Computed values

* kotulskite (PdTe) (P63/mmc), (10-10) surface, 14.4 Å film: SCAN+rVV10 DOS near EF (about ±0.2 eV) 0.445 states/eV per atom
* Cs2IrClBr5 (100) surface (I4mm), film 11.0 angstroms in thickness: DFT-PBEsol DOS near EF (about ±0.2 eV) 0.830 states/eV per atom, spin polarisation of the electronic states near the Fermi level -71.61 %, largest atomic spin magnetic moment 0.568 μB
* Y2Sb (100) surface (P4/nmm), film 6.6 angstroms in thickness: hybrid DFT (HSE06) DOS near EF (about ±0.2 eV) 0.823 states/eV per atom
* Ca2Ni3CuSi2 (11-20) surface (P3m1), film 7.9 angstroms in thickness: HSE12s (remark: doubtful) DOS near EF (about ±0.2 eV) 0.491 states/eV per atom
* Zr4NbN4 (100) surface (I4/m), film 3.5 angstroms in thickness: r²SCAN+D3(BJ)+SOC DOS near EF (about ±0.2 eV) 0.750 states/eV per atom
* PdZn8 (I4/mmm): r²SCAN+SOC DOS near EF (about ±0.2 eV) 0.210 states/eV per atom
* LaZrTe3 (110) surface (C2/m), film 7.8 angstroms in thickness: DFT-PBEsol DOS near EF (about ±0.2 eV) 0.622 states/eV per atom
* Zr2NbCN2 (P-3m1): r²SCAN+SOC DOS near EF (about ±0.2 eV) 0.303 states/eV per atom
* MgLaGa2Al (I-4m2), (100) surface, 6.5 Å film: DFT (r2SCAN) DOS near EF (about ±0.2 eV) 0.700 states/eV per atom
* CaMgAu2, film, in (10-10) orientation,, thickness ≈ 9 Å, indices referred to the ordered cell: DFT (r2SCAN) DOS near EF (about ±0.2 eV) 0.392 states/eV per atom
* Ti2TaSb (110) surface (P4/mmm), film 7.3 angstroms in thickness: DFT (r2SCAN) DOS near EF (about ±0.2 eV) 1.096 states/eV per atom
* PdNiIn3 (P-3m1), (11-20) surface, 4.4 Å film: HSE12s (remark: doubtful) DOS near EF (about ±0.2 eV) 0.397 states/eV per atom
* YPd2Si (11-20) surface (P6_3/mmc), film 10.6 angstroms in thickness: DFT (r2SCAN) DOS near EF (about ±0.2 eV) 0.547 states/eV per atom
* CoCuInBi (Pmc21), (010) surface, 16.4 Å film: vdW-DF2 DOS near EF (about ±0.2 eV) 0.786 states/eV per atom
* LaIrAuGa2 (P4/nmm), (100) surface, 4.3 Å film: v2-sregTM DOS near EF (about ±0.2 eV) 0.468 states/eV per atom
* Mg5Bi (R32): DFT-PBEsol DOS near EF (about ±0.2 eV) 0.478 states/eV per atom
* In3Se2S2 (110) surface (C2/m), film 7.4 angstroms in thickness: r²SCAN+rVV10 DOS near EF (about ±0.2 eV) 0.378 states/eV per atom
* La5As4Bi (110) surface (I4/mmm), film 9.3 angstroms in thickness: DFT-PBEsol DOS near EF (about ±0.2 eV) 0.066 states/eV per atom
* ZrBi (001) surface (P4/nmm), film 6.3 angstroms in thickness: DFT (r2SCAN) DOS near EF (about ±0.2 eV) 0.713 states/eV per atom
* LaYNiCu (Amm2): TASK DOS near EF (about ±0.2 eV) 0.739 states/eV per atom
* FePd3Au (001) surface (C2/c), film 6.7 angstroms in thickness: DFT-PBEsol DOS near EF (about ±0.2 eV) 0.819 states/eV per atom, spin polarisation of the electronic states near the Fermi level -59.98 %, largest atomic spin magnetic moment 3.350 μB
* Ir3Rh2 (110) surface (I4/mmm), film 7.6 angstroms in thickness: vdW-DF DOS near EF (about ±0.2 eV) 1.655 states/eV per atom
* La6ZnBi2 (10-10) surface (P-62m), film 7.5 angstroms in thickness: hybrid DFT (HSE06) DOS near EF (about ±0.2 eV) 1.359 states/eV per atom
* Y5Cu4Al (110) surface (P4/mmm), film 4.9 angstroms in thickness: DFT (r2SCAN) DOS near EF (about ±0.2 eV) 1.159 states/eV per atom